Calculated properties

At the r2SCAN meta-GGA level, rock-salt europium monoxide shows a net magnetic moment of 3.5 μB per atom. Measurements on it find a saturation moment per atom of 3.5 μB (rock salt, low-temperature limit).
At the DFT (PBE) level, a Si2GeN4(010) slab in P21/m (t_film = 4.4 Å) shows an electron affinity of 5.1 eV.